Simulation summary

With r2SCAN+rVV10, we obtain for Zn incorporated on the In sublattice in rock-salt indium nitride (1 of 16 replaced) a substitution energy of 1.35 eV.
Calculations on Zn incorporated on the Fe sublattice in FeCo3Ga2 (P4/mmm, tetragonal) (1 of 4 replaced) with DFT-PBEsol yield a substitution energy of -0.03 eV.
With DFT-PBEsol, we obtain for In incorporated on the Al sublattice in terbium dialuminide (TbAl2) (Fd-3m, cubic) (1 of 16 replaced) a substitution energy of 0.29 eV.
With DFT-HSE06, we obtain for Sb substituting for Sn in Zr6AuSn (Pm-3) (1 in 4) a substitution energy of -0.38 eV.
With DFT-PBEsol, we obtain for Zr incorporated on the Hf sublattice (next to 4 C and 1 N) in Hf8C4N3 (C2/m, monoclinic) (1 of 16 replaced) a substitution energy of 0.08 eV.
Calculations on In incorporated on the Mo sublattice in MAX-phase Mo2GaC (1 of 16 replaced) with PET-MAD-S 1.6 (machine-learned potential) yield a substitution energy of 1.69 eV.
With DFT-r2SCAN, we obtain for Zr substituting for Ta (site 2 of 2) in HfTa2NbC4 (Pmm2) (1 in 8) a substitution energy of -0.75 eV.
With DFT-r2SCAN, we obtain for Sn incorporated on the P sublattice in HfP2S6 (Fdd2, orthorhombic) (1 of 8 replaced) a substitution energy of 1.70 eV.
Calculations on Cu substituting for Cd (site 2 of 2) in Mg3Cd2HgS6 (Cm) (1 in 6) with DFT-HSE06 (remark: doubtful: it includes the strain energy of another functional's geometry) yield a substitution energy of 1.78 eV.
With BEEF-vdW, we obtain for Sb incorporated on the Sn sublattice (site 3 of 3) in Mg6Sn5Bi (C2/m, monoclinic) (1 of 10 replaced) (remark: doubtful: it includes the strain energy of another functional's geometry) a substitution energy of 0.03 eV.
Calculations on Bi incorporated on the Se sublattice (site 1 of 2) in SnGe4Se2Te3 (R3m, rhombohedral) (1 of 8 replaced) with PET-MAD-S 1.6 (machine-learned potential) yield a substitution energy of 1.18 eV.
Calculations on Ir incorporated on the Rh sublattice in V6RhPt (Pm-3, cubic) (1 of 4 replaced) with PET-OMAD-S (machine-learned potential) yield a substitution energy of -0.65 eV.
Calculations on S incorporated on the Cl sublattice in a sheet of LiO2Cl (1 of 8 replaced) with DFT-r2SCAN yield a substitution energy of -2.82 eV.
With DFT-PBEsol, we obtain for Pb incorporated on the As sublattice (site 1 of 2) in TaNbAsP (Cc, monoclinic) (1 of 8 replaced) a substitution energy of 3.32 eV.
Calculations on Sb incorporated on the Ag sublattice (6-fold site) in Ag5Se4 (I4/m, tetragonal) (1 of 15 replaced) with DFT-PBEsol yield a substitution energy of -0.49 eV.
With SevenNet-l3i5 (machine-learned potential), we obtain for Ga substituting for Si (site 3 of 6) in GeSi3C (R3m) (1 in 18) a substitution energy of 0.27 eV.
Calculations on Pd incorporated on the Pt sublattice in PtNi3GeSi3 (R3, rhombohedral) (1 of 4 replaced) with r2SCAN+rVV10 yield a substitution energy of 0.06 eV.
With r2SCAN+D3(BJ), we obtain for Be substituting for Al (site 4 of 5) in Ga3Al5P2As6 (R3m) (1 in 15) a substitution energy of 1.38 eV.
With DFT-r2SCAN, we obtain for Te incorporated on the S sublattice (site 1 of 3) in BeLa3AlS7 (P63, hexagonal) (1 of 28 replaced) a substitution energy of 1.72 eV.
Calculations on Ge incorporated on the In sublattice in Y6PtIn2 (P-62m, hexagonal) (1 of 6 replaced) with PET-OMAD-S (machine-learned potential) yield a substitution energy of -0.78 eV.
With r2SCAN+D3(BJ), we obtain for C incorporated on the N sublattice (next to 2 Mg, 3 Nb and 1 Sc) in MgScNb2N4 (P2/m, monoclinic) (1 of 16 replaced) (remark: doubtful: the cell isn't fully relaxed) a substitution energy of 1.69 eV.
With r2SCAN+D3(BJ)-ATM, we obtain for Br incorporated on the C sublattice in 2H-silicon carbide (P63mc, hexagonal) (1 of 36 replaced) a substitution energy of 8.77 eV.
With DFT (LDA), we obtain for Ge incorporated on the Ga sublattice (10-fold site) in Sc3Cu2Ga3 (Cmcm, orthorhombic) (1 of 18 replaced) (remark: doubtful: it includes the strain energy of another functional's geometry) a substitution energy of -0.33 eV.
Calculations on Hf incorporated on the Zr sublattice in YZrN2 (R-3m, rhombohedral) (1 of 7 replaced) with r2SCAN+SOC (remark: doubtful: it includes the strain energy of another functional's geometry) yield a substitution energy of 0.00 eV.
With HSE06+D3(BJ), we obtain for Ta substituting for Hf (13-fold site) in Hf3Te2 (I4/mmm) (1 in 15) a substitution energy of 0.96 eV.
With AM05, we obtain for Ge incorporated on the C sublattice in diniobium carbide (Nb2C) (P-3m1, trigonal) (1 of 9 replaced) (remark: doubtful: it includes the strain energy of another functional's geometry) a substitution energy of 3.85 eV.
Calculations on Te substituting for As (site 6 of 6) in Ga4PAs3 (Cm) (1 in 12) with DFT-r2SCAN (remark: doubtful) yield a substitution energy of 1.37 eV.
Calculations on Fe substituting for Ti (site 1 of 2) in CrTiHfN3 (Cm) (1 in 6) with MACE-MPA-0 (machine-learned potential) yield a substitution energy of 3.67 eV.
Calculations on Ga incorporated on the Zn sublattice in zinc cyanamide (ZnCN2) (I-42d, tetragonal) (1 of 12 replaced) with PET-OMat-S+D3(BJ) (machine-learned potential) yield a substitution energy of -0.02 eV.
With DFT-PBEsol, we obtain for Pd incorporated on the Au sublattice (8-fold site) in Zr4NbAu3 (P4/mmm, tetragonal) (1 of 12 replaced) a substitution energy of -0.12 eV.
Calculations on Sr incorporated on the K sublattice (next to 2 K and 7 Sb) in KSb (P21/c, monoclinic) (1 of 16 replaced) with PET-OMat-S (machine-learned potential) yield a substitution energy of -0.48 eV.
Calculations on In incorporated on the Mo sublattice in A15 Mo3Ge (1 of 24 replaced) with DFT-r2SCAN yield a substitution energy of 2.79 eV.